| Compound | Space group | Theory | Remark | Result |
|---|---|---|---|---|
| LaAlCN<sub>2</sub>O<sub>2</sub> | P3m1 | r2SCAN+rVV10 | - | hole eff. mass (directional harmonic avg.) 1.607 m₀ |
| Sc4InAlN6 | C2/m | r2SCAN meta-GGA | - | hole eff. mass (directional harmonic avg.) 0.535 m₀ |
| ZnTl<sub>2</sub>Cl<sub>2</sub> | I4/mmm | DFT (PBEsol) | doubtful | hole eff. mass (directional harmonic avg.) 1.879 m₀ |
| ScYAl<sub>2</sub>N<sub>4</sub> | P2/m | AK13 | - | hole eff. mass (directional harmonic avg.) 0.525 m₀ |
| Cd<sub>3</sub>ZnSe<sub>2</sub>Te<sub>2</sub> | R3m | r2SCAN meta-GGA | - | hole eff. mass (directional harmonic avg.) 0.269 m₀ |
| KCuS | P6<sub>3</sub>/mmc | DFT (PBEsol) | - | hole eff. mass (directional harmonic avg.) 0.242 m₀ |
| Cs<sub>2</sub>Rb<sub>2</sub>AuI<sub>2</sub>Cl | P2/m | r2SCAN+D4 | doubtful | hole eff. mass (directional harmonic avg.) 1.499 m₀ |
| Ca<sub>2</sub>IrH<sub>5</sub> | I4mm | DFT (PBEsol) | - | hole eff. mass (directional harmonic avg.) 1.017 m₀; VRH shear modulus G 38.85 GPa; E<sub>VRH</sub> 94.32 GPa; stiffness matrix element C11 99.86 GPa; stiffness matrix element C12 36.24 GPa |
| CsPSO<sub>2</sub> | Immm | DFT-LDA | - | hole eff. mass (directional harmonic avg.) 1.739 m₀; highest Γ-point phonon frequency of the simulation cell 1226 cm-1 |
| LaPtSbO6 | P312 | r2SCAN meta-GGA | doubtful | hole eff. mass (directional harmonic avg.) 2.212 m₀ |
| Mg<sub>3</sub>PBrI<sub>2</sub> | Pm | r2SCAN meta-GGA | doubtful | hole eff. mass (directional harmonic avg.) 0.684 m₀ |
| CsAgS | P4/nmm | revTPSS | doubtful | hole eff. mass (directional harmonic avg.) 0.839 m₀ |